Simulation summary

compound & symmetry & system & theory & remark & result & lab value \\
\hline
AgMgZn & Cmcm & - & PBEsol & - & formation energy 0.00 eV atom⁻¹ & - \\
ordered W0.5Mo0.5SSe & Pm & - & r2SCAN+D3(BJ) & - & volume 19.2 Å^3/atom & - \\
ordered CdSe0.5Te0.5 (11-20) & P3m1 & 8.9 Å slab & PBE & - & CBM depth below vacuum 3.72 eV & - \\
ordered Ga0.5Al0.5As0.25P0.75 & Fmm2 & - & SevenNet-0 (machine-learned potential) & - & largest normal-mode wavenumber at the simulation cell's Brillouin-zone center 384.8 cm⁻¹; ΔH_mix relative to GaAlP2 (P-4m2) and GaAlAs2 (P-4m2) -3.723 meV per atom & - \\
rutile vanadium dioxide & P4_2/mnm & - & PBEsol & - & a 4.529 Å; unit cell dimension c 2.803 Å; crystal density 4.791 g/cm3; average nearest-neighbor distance 1.903 Å; separation of the closest pair of atoms 1.903 Å & a = 4.554, c = 2.856 Å (rutile, high-temperature metallic phase), density = 4.65 g/cm³ (C4 (rutile type)) \\
Ru2CoSn & Fm-3m & (110) surface, 4.3 Å film & r2SCAN & - & density of states N(E) averaged over approximately EF ± 0.2 eV 0.915 states/eV per atom; spin polarisation near the Fermi level -28.99 %; largest on-site spin moment 2.223 μB & - \\
ScCoTe & P-43m & neutral vacant Co site (VCo), 24 atoms per supercell & WC & doubtful: the average over energy may be far from the value at the Fermi level itself, and can even change the other way & density of states N(E) averaged over approximately EF ± 0.4 eV 0.566 states/eV per atom & - \\
TlBiCl4 (010) & Cmmm & 10.1 Å slab & LDA & doubtful: it includes the strain energy of another functional's geometry & γ_surf 0.10 J/m² & - \\
ordered MoSe0.25S0.75Te & - & sheet & LDA & - & theoretical widest DOS gap near the Fermi level EF 1.180 eV; theoretical E_LUMO − E_HOMO 1.180 eV & - \\
ordered MoSe0.5Te1.5 & P3m1 & neutral vacant Te site (VTe) (site 2 of 6), 36-atom simulation cell, with respect to the elemental phases & LDA & doubtful: it includes the strain energy of another functional's geometry & energy of formation 2.19 eV & - \\
LaAlSi & I4_1md & substitutional Pb on the Si site (PbSi), 1 of 10 replaced & PBEsol & - & substitutional energy 1.10 eV & - \\
TiTa3NbC5 & R3m & - & r2SCAN & - & density of states N(E) averaged over approximately EF ± 0.4 eV 0.294 states/eV per atom & - \\
Al5GaTe2Se4 & - & sheet & PBEsol & doubtful & ionization potential 5.69 eV & - \\
tungsten disulfide (WS2) & - & sheet & SCAN & - & ionization potential 5.93 eV & - \\
HgZnTe2 & P3m1 & (11-20) surface, 8.9 Å film & HSE06 & - & CBM depth below vacuum 3.62 eV & - \\
antimony selenide (Sb2Se3) & Pnma & sheet, 1 monolayer & LDA & - & CBM effective mass 0.14 m₀ & - \\
ordered PbZr0.5Ti0.5O3 & I4mm & substitutional F on the O site (FO) (site 2 of 3), doped with 16.7% fluorine & LDA & doubtful: the moment doesn't fit the electron count, so bands are partly filled on this k-mesh & total spin moment ms of the cell 0.804 μB; largest on-site spin moment 0.682 μB & - \\
CoCu (001) & P2/m & 18.2 Å slab & r2SCAN & - & density of states N(E) averaged over approximately EF ± 0.2 eV 0.506 states/eV per atom; spin polarisation near the Fermi level -42.89 %; largest on-site spin moment 1.940 μB & - \\
SnGeSe2 & - & sheet & HSE06 & - & theoretical VBM–CBM gap 1.62 eV & - \\
HfMoO5 & Pmn2_1 & - & PBEsol & - & formation energy -2.58 eV atom⁻¹ & - \\
C14 Laves phase NbFe2 & - & - & PBEsol & doubtful & density of states N(E) averaged over approximately EF ± 0.4 eV 1.301 states/eV per atom; spin polarisation near the Fermi level 0.96 %; largest on-site spin moment 0.868 μB & - \\
KHg2 & - & (110) film, ~11 Å thick, outermost Hg replaced by In & r2SCAN & - & WF 3.14 eV & - \\
ordered Mg0.5Cd0.25Zn0.25Te & P3m1 & neutral vacant Cd site (VCd), 32-atom simulation cell, with respect to the elemental phases & PET-OMat-S (machine-learned potential) & - & energy of formation 2.29 eV & - \\
AgBiMo2O8 & I-4 & substitutional Pb on the Ag site (PbAg), 1 of 4 replaced & r2SCAN & - & largest on-site spin moment 0.083 μB & - \\